DFT results

| crystal | symmetry | method | formation energy [eV per atom] |
|---|---|---|---|
| GaAg2O4 | #88 | MACE-MPA-0 (machine-learned potential) | -0.68 |